DFT results

| formula | system | method | remark | ²⁷Al isotropic hyperfine coupling constant [MHz] | ²⁷Al anisotropic hyperfine constant b (A∥ = a + 2b) [MHz] |
|---|---|---|---|---|---|
| w-aluminum nitride | zirconium–silicon defect pair (Zr$_{Al}$–Si$_{Al}$), charge 0, spin 1, about C1 symmetry, nucleus: Al with 4 N at 1.87 to 1.92 Å, 2.88 Å from the atom with the most spin | PBEsol on HSE06 geometries | the isotropic part lacks core polarization | 11.8 | 0.65 |